DFT results

Crystal & Symmetry & Case & Method & Remark & Highest zone-center phonon frequency [cm-1] \\
\hline
H & P63/mmc & - & rVV10 & without LO-TO splitting & 4343 \\
Cd5SeTe4 & R3m & -3% equibiaxial strain in (0001) & PET-OMat-S (machine-learned potential) & without LO-TO splitting & 179 \\
K2ThGeSeS3 & Pm & - & PET-OMat-S (machine-learned potential) & without LO-TO splitting & 279 \\
Cs2WO4 & I-42m & - & DFT (PBEsol) & without LO-TO splitting & 917 \\